Simulation summary

compound & symmetry & functional & result \\
\hline
K2MgSiTe4 & I-42m & r2SCAN+rVV10 & dn_avg/dP 51.64 10⁻³ per GPa; highest photoelastic stress coefficient 39.59 per TPa; highest AO figure of merit for longitudinal acoustic waves 87.37 10⁻¹⁵ s³/kg; largest Brillouin scattering figure of merit n⁷p²/ρv 1344 10⁻⁹ m² s/kg \\
gallium molybdenum oxide (Ga$_{2}$MoO$_{6}$) & P4$_{2}$/mnm, tetragonal & DFT (r2SCAN) & dn_avg/dP -1.39 10⁻³ per GPa; highest photoelastic stress coefficient 4.57 per TPa; highest AO figure of merit for longitudinal acoustic waves 3.97 10⁻¹⁵ s³/kg; largest Brillouin scattering figure of merit n⁷p²/ρv 193.3 10⁻⁹ m² s/kg \\
ordered In$_{0.75}$Ga$_{0.25}$Se$_{0.125}$S$_{0.875}$ & Pm, monoclinic & r2SCAN+rVV10 & dn_avg/dP 82.26 10⁻³ per GPa; highest photoelastic stress coefficient 31.78 per TPa; highest AO figure of merit for longitudinal acoustic waves 299.51 10⁻¹⁵ s³/kg; largest Brillouin scattering figure of merit n⁷p²/ρv 4484 10⁻⁹ m² s/kg \\
lithium bismuth chloride (LiBiCl$_{4}$) & I4$_{1}$/a, tetragonal & r2SCAN+rVV10 & dn_avg/dP 10.30 10⁻³ per GPa; highest AO figure of merit for longitudinal acoustic waves 13.17 10⁻¹⁵ s³/kg; largest Brillouin scattering figure of merit n⁷p²/ρv 268.9 10⁻⁹ m² s/kg \\
rhombohedral Zn$_{2}$GeO$_{4}$ & - & DFT (r2SCAN) & dn_avg/dP -0.83 10⁻³ per GPa; highest photoelastic stress coefficient 10.1 per TPa; highest AO figure of merit for longitudinal acoustic waves 0.81 10⁻¹⁵ s³/kg; largest Brillouin scattering figure of merit n⁷p²/ρv 3.3 10⁻⁹ m² s/kg \\
potassium indium phosphide (K$_{3}$InP$_{2}$) & Ibam, orthorhombic & r2SCAN+rVV10 & dn_avg/dP -16.82 10⁻³ per GPa; highest photoelastic stress coefficient 30.48 per TPa; highest AO figure of merit for longitudinal acoustic waves 26.40 10⁻¹⁵ s³/kg; largest Brillouin scattering figure of merit n⁷p²/ρv 100.1 10⁻⁹ m² s/kg \\
ordered K$_{0.5}$Na$_{0.5}$Cu$_{3}$S$_{2}$ & R$\bar{3}$m, rhombohedral & r2SCAN+rVV10 & dn_avg/dP 66.14 10⁻³ per GPa; highest photoelastic stress coefficient 35.14 per TPa; highest AO figure of merit for longitudinal acoustic waves 147.67 10⁻¹⁵ s³/kg; largest Brillouin scattering figure of merit n⁷p²/ρv 3511 10⁻⁹ m² s/kg \\
beta-Na$_{2}$S$_{2}$ & - & r2SCAN+rVV10 & dn_avg/dP 21.51 10⁻³ per GPa; highest photoelastic stress coefficient 19.4 per TPa; highest AO figure of merit for longitudinal acoustic waves 33.52 10⁻¹⁵ s³/kg; largest Brillouin scattering figure of merit n⁷p²/ρv 578.5 10⁻⁹ m² s/kg \\
thallium titanium oxide (Tl$_{2}$TiO$_{3}$) & Pnma, orthorhombic & r2SCAN+rVV10 & dn_avg/dP 43.63 10⁻³ per GPa; highest photoelastic stress coefficient 25.97 per TPa; highest AO figure of merit for longitudinal acoustic waves 112.49 10⁻¹⁵ s³/kg; largest Brillouin scattering figure of merit n⁷p²/ρv 1867 10⁻⁹ m² s/kg \\
cesium lithium zinc telluride (CsLiZn$_{2}$Te$_{3}$) & P4$_{2}$/mmc, tetragonal & r2SCAN+rVV10 & dn_avg/dP 7.61 10⁻³ per GPa; highest AO figure of merit for longitudinal acoustic waves 24.68 10⁻¹⁵ s³/kg; largest Brillouin scattering figure of merit n⁷p²/ρv 499.4 10⁻⁹ m² s/kg \\
ordered Hf$_{0.5}$Zr$_{0.5}$Cl$_{4}$ & Cc, monoclinic & r2SCAN+rVV10 & dn_avg/dP 55.68 10⁻³ per GPa; highest photoelastic stress coefficient 11.94 per TPa; highest AO figure of merit for longitudinal acoustic waves 78.43 10⁻¹⁵ s³/kg; largest Brillouin scattering figure of merit n⁷p²/ρv 671 10⁻⁹ m² s/kg \\
InV3O9 & C2/m & r2SCAN+rVV10 & dn_avg/dP 10.58 10⁻³ per GPa; highest photoelastic stress coefficient 17.97 per TPa; highest AO figure of merit for longitudinal acoustic waves 23.90 10⁻¹⁵ s³/kg; largest Brillouin scattering figure of merit n⁷p²/ρv 1549 10⁻⁹ m² s/kg \\
NbAsO$_{4}$ & Pna2$_{1}$, orthorhombic & DFT (r2SCAN) & dn_avg/dP 16.85 10⁻³ per GPa; highest photoelastic stress coefficient 55.88 per TPa; highest AO figure of merit for longitudinal acoustic waves 35.85 10⁻¹⁵ s³/kg; largest Brillouin scattering figure of merit n⁷p²/ρv 1723.4 10⁻⁹ m² s/kg \\
sodium bismuth chloride (NaBiCl$_{4}$) & P2$_{1}$2$_{1}$2, orthorhombic & r2SCAN+rVV10 & dn_avg/dP 27.08 10⁻³ per GPa; highest photoelastic stress coefficient 38.4 per TPa; highest AO figure of merit for longitudinal acoustic waves 33.04 10⁻¹⁵ s³/kg; largest Brillouin scattering figure of merit n⁷p²/ρv 438 10⁻⁹ m² s/kg \\
Tl$_{3}$InNb$_{4}$O$_{8}$F$_{8}$ & P1, triclinic & r2SCAN+rVV10 & dn_avg/dP 22.03 10⁻³ per GPa; highest photoelastic stress coefficient 119.9 per TPa; highest AO figure of merit for longitudinal acoustic waves 117.44 10⁻¹⁵ s³/kg; largest Brillouin scattering figure of merit n⁷p²/ρv 1234.7 10⁻⁹ m² s/kg \\
ordered KTl$_{2}$LaSe$_{0.25}$S$_{2.75}$ & Pm, monoclinic & r2SCAN+rVV10 & dn_avg/dP 86.50 10⁻³ per GPa; highest AO figure of merit for longitudinal acoustic waves 712.90 10⁻¹⁵ s³/kg; largest Brillouin scattering figure of merit n⁷p²/ρv 3244.6 10⁻⁹ m² s/kg \\
chalcopyrite CdGeP2 & I-42d & DFT (r2SCAN) & dn_avg/dP -16.51 10⁻³ per GPa; highest photoelastic stress coefficient 40.37 per TPa; highest AO figure of merit for longitudinal acoustic waves 71.76 10⁻¹⁵ s³/kg; largest Brillouin scattering figure of merit n⁷p²/ρv 442.1 10⁻⁹ m² s/kg \\
ordered Zr$_{0.75}$Ti$_{0.25}$O$_{2}$ & P2$_{1}$/c, monoclinic & r2SCAN+rVV10 & dn_avg/dP 1.02 10⁻³ per GPa; highest photoelastic stress coefficient 8.61 per TPa; highest AO figure of merit for longitudinal acoustic waves 1.14 10⁻¹⁵ s³/kg; largest Brillouin scattering figure of merit n⁷p²/ρv 139 10⁻⁹ m² s/kg \\
ScOBr & Pmmn, orthorhombic & r2SCAN+rVV10 & dn_avg/dP 32.75 10⁻³ per GPa; highest photoelastic stress coefficient 22.79 per TPa; highest AO figure of merit for longitudinal acoustic waves 97.95 10⁻¹⁵ s³/kg; largest Brillouin scattering figure of merit n⁷p²/ρv 532 10⁻⁹ m² s/kg \\
sodium sulfide (Na$_{2}$S$_{3}$) & Pnma, orthorhombic & r2SCAN+rVV10 & dn_avg/dP 55.74 10⁻³ per GPa; highest photoelastic stress coefficient 62.6 per TPa; highest AO figure of merit for longitudinal acoustic waves 194.65 10⁻¹⁵ s³/kg; largest Brillouin scattering figure of merit n⁷p²/ρv 6897.5 10⁻⁹ m² s/kg \\
magnesium scandium oxide (MgSc$_{2}$O$_{4}$) & Fd$\bar{3}$m, cubic & DFT (r2SCAN) & dn_avg/dP 0.25 10⁻³ per GPa; highest photoelastic stress coefficient 3.42 per TPa; highest AO figure of merit for longitudinal acoustic waves 0.22 10⁻¹⁵ s³/kg; largest Brillouin scattering figure of merit n⁷p²/ρv 33.6 10⁻⁹ m² s/kg \\
stibiocolumbite (NbSbO$_{4}$) & - & DFT (r2SCAN) & dn_avg/dP 18.24 10⁻³ per GPa; highest photoelastic stress coefficient 26.16 per TPa; highest AO figure of merit for longitudinal acoustic waves 50.93 10⁻¹⁵ s³/kg; largest Brillouin scattering figure of merit n⁷p²/ρv 2112.8 10⁻⁹ m² s/kg \\
Na3BiSe3 & P213 & DFT (r2SCAN) & dn_avg/dP 93.75 10⁻³ per GPa; highest photoelastic stress coefficient 50.73 per TPa; highest AO figure of merit for longitudinal acoustic waves 298.33 10⁻¹⁵ s³/kg; largest Brillouin scattering figure of merit n⁷p²/ρv 3307.6 10⁻⁹ m² s/kg \\
neodymium indium aluminum oxide (Nd$_{3}$In$_{2}$Al$_{3}$O$_{12}$) & Ia$\bar{3}$d, cubic & DFT (r2SCAN) & dn_avg/dP -0.33 10⁻³ per GPa; highest photoelastic stress coefficient 2.67 per TPa; highest AO figure of merit for longitudinal acoustic waves 0.21 10⁻¹⁵ s³/kg; largest Brillouin scattering figure of merit n⁷p²/ρv 3.3 10⁻⁹ m² s/kg \\
SmOBr & P4/nmm, tetragonal & r2SCAN+rVV10 & dn_avg/dP 52.61 10⁻³ per GPa; highest photoelastic stress coefficient 46.6 per TPa; highest AO figure of merit for longitudinal acoustic waves 227.80 10⁻¹⁵ s³/kg; largest Brillouin scattering figure of merit n⁷p²/ρv 419 10⁻⁹ m² s/kg \\
BaMgTe$_{2}$O$_{7}$ & Ama2, orthorhombic & r2SCAN+rVV10 & dn_avg/dP 5.68 10⁻³ per GPa; highest photoelastic stress coefficient 3.15 per TPa; highest AO figure of merit for longitudinal acoustic waves 4.32 10⁻¹⁵ s³/kg; largest Brillouin scattering figure of merit n⁷p²/ρv 141 10⁻⁹ m² s/kg \\
ordered CuGa$_{0.5}$Al$_{0.5}$Se$_{2}$ & I$\bar{4}$, tetragonal & DFT (r2SCAN) & dn_avg/dP -10.76 10⁻³ per GPa; highest photoelastic stress coefficient 33.46 per TPa; highest AO figure of merit for longitudinal acoustic waves 37.39 10⁻¹⁵ s³/kg; largest Brillouin scattering figure of merit n⁷p²/ρv 172.5 10⁻⁹ m² s/kg \\
RbGeH3 & R3m & r2SCAN+rVV10 & dn_avg/dP 108.36 10⁻³ per GPa; highest AO figure of merit for longitudinal acoustic waves 323.47 10⁻¹⁵ s³/kg; largest Brillouin scattering figure of merit n⁷p²/ρv 3223.9 10⁻⁹ m² s/kg \\
radium scandium oxide (RaSc$_{2}$O$_{4}$) & Pnma, orthorhombic & DFT (r2SCAN) & dn_avg/dP 1.84 10⁻³ per GPa; highest photoelastic stress coefficient 1.27 per TPa; highest AO figure of merit for longitudinal acoustic waves 0.74 10⁻¹⁵ s³/kg; largest Brillouin scattering figure of merit n⁷p²/ρv 46.9 10⁻⁹ m² s/kg \\
TlAlO2 & R32 & r2SCAN+rVV10 & dn_avg/dP 9.94 10⁻³ per GPa; highest photoelastic stress coefficient 16.1 per TPa; highest AO figure of merit for longitudinal acoustic waves 21.34 10⁻¹⁵ s³/kg; largest Brillouin scattering figure of merit n⁷p²/ρv 261.2 10⁻⁹ m² s/kg \\
Cs$_{2}$MgGeTe$_{4}$ & C2, monoclinic & r2SCAN+rVV10 & dn_avg/dP 126.66 10⁻³ per GPa; highest photoelastic stress coefficient 108.47 per TPa; highest AO figure of merit for longitudinal acoustic waves 738.66 10⁻¹⁵ s³/kg; largest Brillouin scattering figure of merit n⁷p²/ρv 3497 10⁻⁹ m² s/kg \\
ordered Cs$_{2}$Te$_{1.5}$S$_{1.5}$ & P1, triclinic & DFT (r2SCAN) & dn_avg/dP 131.64 10⁻³ per GPa; highest photoelastic stress coefficient 168.11 per TPa; highest AO figure of merit for longitudinal acoustic waves 1250.46 10⁻¹⁵ s³/kg; largest Brillouin scattering figure of merit n⁷p²/ρv 6608.9 10⁻⁹ m² s/kg \\